First-principles data

Calculations on Y4Se3S2 (C2/m, #12) with DFT-r2SCAN yield a total magnetic moment per atom of 0.0 μ_B/atom. Calculations on PbZrO3 (Amm2) with HSE06 with spin-orbit coupling where it matters, at 300 K yield an electron density-of-states effective mass (HSE06) of 0.67 mₑ. Calculations on Tm7Ta8AgC16 (P-1) (no spin) with DFT-r2SCAN yield an average volume per atom of 13 Å^3/atom. With RPA on RPBE's orbitals, for r2SCAN+rVV10's lowest face, we obtain for Mo2Ta (I4/mmm, #139) a RPA surface energy of 3.30 J/m². With r2SCAN+rVV10, we obtain for Sb3TeSe6 (P21/m, #11) a total magnetic moment per atom of 0.0 μ_B/atom. With the study of a defect in DD-RSH-CAM (with r2SCAN+rVV10's lattice and size correction), we obtain for the H_i defect in Sb8Se9S3 (P-1, #2) an E_f(H_i⁺) at the VBM (DD-RSH-CAM, relative to H2 gas) of -0.03 eV. With r2SCAN+U, we obtain for FeCaF5 (10-4) (P21/c, #14) an E_surf of 0.5 J/m². Calculations on CdMgS2 (Pmc21, #26) with r2SCAN+rVV10 yield an average volume per atom of 24 Å^3/atom. Calculations on GaIrNb6 (Pm-3, #200) with DFT-r2SCAN yield an enthalpy of formation of -0.4 eV atom⁻¹. With DFT-r2SCAN, we obtain for Mg2Ca2As3 (C2/m, #12) a crystal density of 3.54 g/cm3, a ΔE vs. competing phases of 45 meV/atom and a cohesive energy (E_coh) of 3.45 eV atom⁻¹. In the lab, SmRbGeSe4 (P212121) shows a density of 4.95 g/cm³ (orthorhombic, calculated from X-ray cell). Calculations on SmRbGeSe4 (P212121, #19) with HSE06+D3 yield a crystal density of 5.21 g/cm3 and a ΔE vs. competing phases of -17 meV/atom. Calculations on HgBeSi2P4 (I-4, #82) with DFT-HSE06 yield an average volume per atom of 19 Å^3/atom.